compound; space group; system; functional; result
rhombohedral AsBiO6Sc2; R3m, No. 160; -; DFT (PBEsol); Debye characteristic temperature from elastic data 333.4 K
triclinic AlAuSSe; P-1, No. 2; -; rMS-RPBEl; formation energy -0.53 eV atom⁻¹
orthorhombic Au2BaSi2; Fmmm, No. 69; -; r2SCAN meta-GGA; volume 21.3 Å3/atom
tetragonal As5BGa2In2; I-4m2, No. 119; -; WC; formation energy -0.06 eV atom⁻¹
rhombohedral Ge4Ni2Pd; R-3m, No. 166; +4.5% biaxial strain in the (0001) plane; PET-OMat-S (machine-learned potential); volume 16.6 Å3/atom
orthorhombic AlNi2Y2; Immm, No. 71; -; PBEsol+SOC; density of states N(E) averaged over approximately EF ± 0.2 eV 0.742 states/eV per atom
Mg2V2O7; P-1; -; HISS; calculated E_gap 5.02 eV
orthorhombic AlBiIn4P4; Imm2, No. 44; -; r2SCAN+SOC; volume 26.7 Å3/atom